Computed values

| formula | symmetry | case | theory | remark | result |
|---|---|---|---|---|---|
| C3 Nb2 Ti2 | C2/m | neutral C monovacancy, C-rich | DFT (r2SCAN) | - | formation energy 1.86 eV |
| magnesium orthovanadate (Mg3V2O8) | Cmce | - | r2SCAN+U | - | formation energy -2.77 eV/atom |
| Dy2 Nb3 Si4 | Pnma | - | DFT (r2SCAN) | - | density 7.34 g/cm³; energy above competing phases -76 meV/atom; states at Fermi level 0.33 per eV per atom |
| fcc iridium (331) surface | - | - | DFT (r2SCAN) | - | surface energy 2.99 J/m2 |
| In1 Ta3 (211) surface | Pm-3n | - | DFT (r2SCAN) | on (211), next to Ta | barrier to splitting adsorbed H2O in r2SCAN 0.35 eV; transition-state energy for splitting H2O in r2SCAN -0.807 eV; energy of H2O's fragments side by side in r2SCAN -2.72 eV |
| Al1 Si3 W2 | P4mm | - | r2SCAN+rVV10 | - | formation energy -0.28 eV/atom |
| La1 Nb7 O12 | P21/c | Be interstitial | r2SCAN, against HSE06's band edges | - | defect's donor level, below the conduction-band bottom 0.05 eV; defect's deepest level, from the nearer band edge 0.06 eV |
| Cu2 Ge1 Hg1 S3 Te1 (010) surface | Cm | - | RPBE | - | adsorption energy of H by RPBE 0.49 eV |